Computed values

Within one-shot HSE06 on r2SCAN+rVV10 orbitals and geometries, a free film of α-PbO2-type (Pbcn) TiO2 (in H2O at Δμ = -1.0 eV (reference: free H2O molecule at 0 K), bulk-plus-surface energy model only) (remark: the same calculation in r2SCAN+rVV10 missed its lab check; probably wrong, as the bulk phases come out in the wrong order) is found to have a thickness above which it is more stable than the rutile (P42/mnm) phase (at that phase's density) of 14 nm.